AcNbO4 (space group I41/a) by r²SCAN -> bulk modulus 110 GPa
orthorhombic Br₂CdSeSn (space group Cmcm) by G0W0 with the Wannier-Mott model (from r2SCAN) -> energy of the lowest direct exciton by G0W0 and the Bethe-Salpeter equation 3.14 eV
trigonal AlB₂C₂Li₃ (space group P3m1) by r²SCAN -> magnetic moment 0.00 μB per atom
monoclinic GaLu₂NbO₆ (space group P2₁/c) by r²SCAN -> formation energy -2.93 eV per atom
rhombohedral C₂EuO₆Sr (space group R3m) by r2SCAN+U, with Eu²⁺ and U = 5 eV -> position of the lowest empty 4f level by r2SCAN+U 12.6 eV, position of the highest filled 4f level by r2SCAN+U 1.8 eV
monoclinic rubidium aluminum tungstate (space group P2) by r²SCAN -> magnetic moment 0.00 μB per atom
monoclinic Hf₃Mg₂O₁₃Ta₂ (space group C2/m) by GGA-PBE -> density 7.08 g/cm³, energy above competing phases 61 meV/atom, cohesive energy 7.02 eV/atom
tetragonal Au₄KSn₂ (space group I4̄c2) by r²SCAN -> density 10.68 g/cm³, energy above competing phases 23 meV/atom, cohesive energy 3.24 eV/atom, states at Fermi level 0.30 per eV per atom
CaBi2Te4 (space group R-3m) by r2SCAN+rVV10 -> volume 34.2 Å³ per atom
α-strontium cyanamide by HSE06 -> calculated least direct gap 5.56 eV
tetragonal Cs₂Ni₂O₃ (space group I4/mmm) by r²SCAN -> largest atomic moment 1.22 μB, magnetisation 0.00 T, lead of parallel spins over the best other order -170 meV per magnetic atom
hexagonal CuLuO₂ (space group P6₃/mmc) by HSE06 -> calculated least direct gap 4.13 eV